DFT (r2SCAN) run on indium zinc oxide (amorphous, 5 In per 1 Zn), In atom (bonded to 5 O at 2.10 to 2.15 Å), defect-free, melt-quenched sample 1 (remark: such values missed their lab check, which had only other elements; a learned potential made the glass) finished: C_Q (e²qQ/h) of ¹¹⁵In = 170 MHz, EFG tensor asymmetry = 0.53
r2SCAN + dilute-defect thermodynamics run on rhodium silicide (RhSi) in No. 62, Si_Rh (remark: not checked against measurements) finished: effective formation energy at 300 °C in the stoichiometric crystal = 2.98 eV, Arrhenius formation energy at 300 °C in Rh-rich material (0.2 at.% excess Rh) = 6.21 eV, Arrhenius formation energy at 300 °C in Si-rich material (0.2 at.% excess Si) = 0.00 eV
r2SCAN-D4/SMD//B3LYP-D4 run on Si–N bond-breaking reaction between OH⁻ and a cluster mimicking silicon nitride (Si(OH)3-NH2) under aqueous conditions, explicit solvation by 4 further H2O, 1 mol dm⁻³ etchant, by an associative mechanism (remark: this method missed its lab check; ωB97M-V's Si-N barriers are far below those from measured etch rates) finished: maximum Gibbs energy rise from the reactants or any minimum to a later transition state at 25 °C = 53.4 kJ mol⁻¹, log10(k_Eyring/s⁻¹) per bond at 25 °C with 1 mol/L etchant = 3.4
transition-state theory on RPBE with PBEsol's prefactor run on Ir adatom at a close-packed Rh(100) step (remark: the same calculation in r2SCAN+rVV10 missed its lab check on barriers) finished: hop frequency per pathway for crossing the descending step at 25 °C = 3e-11 s⁻¹, hop frequency per pathway for crossing the descending step at 100 °C = 1.2e-06 s⁻¹, hop frequency per pathway for crossing the descending step at 250 °C = 0.21 s⁻¹, hop frequency per pathway for crossing the descending step at 400 °C = 170 s⁻¹
PBEsol ΔSCF on r2SCAN+rVV10 geometries run on Ru(0001) with 1 ML of H in fcc sites, F atom (in HF, which has no bond to the surface; bonded to H) of reacted atomic F (turned into HF (with H from the slab, with no bond to the surface)), coverage = 0.99/nm2 (remark: its lab check passed, but had no case like this; other products may be lower; a charge-transfer final state, so the main line may lie higher) finished: BE(F 1s) relative to the Fermi edge with single-line experimental calibration = 684.81 eV
hybrid DFT (HSE06) run on O vacancy plus added NH near the interface between amorphous SiO2 and the amorphous InGaZnO4 beneath it, at a depth of 6.4 Å in amorphous InGaZnO4 from interface 1 (remark: one site in one model; the passivant doesn't stay bonded at the defect) finished: net spin magnetic moment in charge state +2 = 0.00 Bohr magnetons
LC-ωPBE-D3(BJ)/SMD//B3LYP-D4 run on acid hydrolysis of the Si–O bond in the SiO2 cluster model SiF3-OSi(OH)2F by aqueous H3O⁺, explicit solvation by 3 further H2O, 1 mol dm⁻³ etchant, by an associative mechanism (remark: this method missed its lab check; probably too high, as the hydronium must stay beside the bond) finished: maximum Gibbs energy rise from the reactants or any minimum to a later transition state at 25 °C = 72.4 kJ mol⁻¹, log10(k_Eyring/s⁻¹) per bond at 25 °C with 1 mol/L etchant = 0.1
hybrid DFT (HSE06) run on baddeleyite-type hafnium oxide, P_O, charge +2, spin 1/2, on the O site with 3 Hf at a mean 2.08 Å, about C1 symmetry, nucleus: Hf with 6 O at 2.03 to 2.27 Å and 1 P at 2.82 Å, 2.82 Å from the atom with the most spin (remark: this charge is never the stable one; the isotropic part lacks core polarization) finished: ¹⁷⁷Hf isotropic hyperfine parameter a_iso = 53.1 MHz, ¹⁷⁷Hf dipolar HFC A_dip (A∥ = A_iso + 2A_dip) = 8.44 MHz
DFT (PBEsol) run on wurtzite-structure GaN containing 16.7 at.% calcium and 16.7 at.% silicon relative to total cations, no applied stress, one quasirandom Ga32Ca8Si8N48 supercell, single-domain homogeneous reversal by way of the h-BN-type structure (remark: not checked against measurements) finished: energy barrier for polarization reversal = 379.3 meV per formula unit, energy of the switched state referenced to the as-built state, dopants staying on the same sites = -2.1 meV per formula unit, c-axis spontaneous polarization, half the polarization change on switching = 127.2 μC cm⁻²
hybrid DFT (HSE06) run on Ta on W's site beside O on Se's site in free-standing monolayer 2H-WSe2 (remark: not checked against measurements) finished: complex binding energy (isolated defects minus complex) for neutral pair from neutral constituents = 0.32 eV
r2SCAN-D4//ωB97X-D3(BJ) run on electron-impact ion-pair formation from gas-phase PdOCl giving PdCl⁺ and O⁻ (remark: not checked against measurements) finished: thermochemical onset at 0 K = 11.30 eV
PBEsol on r2SCAN geometries run on interstitial Cu atom in borosilicate glass with a B:Si ratio of 4:15, q = 0, mean over supercells (remark: not checked against measurements; the glass is a bond-switching model) finished: E_m (10 Å, from lowest-energy site) = 0.38 eV
B3LYP-D4/C-PCM run on sixth transition state in the aqueous cleavage of the Si-N bond of Si(NH2)F2-N(SiH3)2 (a cluster model of silicon nitride) by water (helped by H3PO4), 3 further explicit waters, etchant at 1 mol/L, associative path; at this point: Si-N breaks finished: silicon–nitrogen separation along the bond to the leaving group = 2.708 Å, unsigned wavenumber of the imaginary mode = 86 cm-1
r2SCAN on r2SCAN+rVV10 geometries run on bare, unpassivated (0001) surface of the α polymorph of Al2O3, surface Al atom (bonded to 5 O; 0.7 Å below the adsorbate-free surface's top heavy atom) beside reacted AlEt3 (split into C2H5Al (on O) and 2 × C2H5 (on Al)), coverage = 0.73/nm2 (remark: other products may be lower) finished: Bader effective charge of aluminum in the ground state = 2.48 e, QTAIM charge of Al in the presence of the core hole, including the hole's charge = 2.92 e
DFT (PBEsol) run on molybdenum disilicide (MoSi2), [1-11] step on the (110) surface, C11b structure, unreconstructed, one layer high, from the vicinal (4 3 -1) surface with terraces 13.7 Å wide, second lowest-energy edge termination in PBEsol at midway chemical potentials, whose least coordinated atom is Si with 5 neighbours, with 1 more Si atom per period than the crystal and its terraces would have, for the Si atom with 5 neighbours within 3.13 Å finished: outward relaxation perpendicular to the vicinal surface relative to the bulk-terminated position = 0.12 Å, mean bond-length relaxation (d − d_bulk)/d_bulk = 0.6 %
hybrid DFT (HSE06) run on In on Sn's site in free-standing monolayer SnO finished: lowest-energy charge state for a mid-gap Fermi level = -1 e, most positive stable charge state = 1 e, most negative stable charge state = -1 e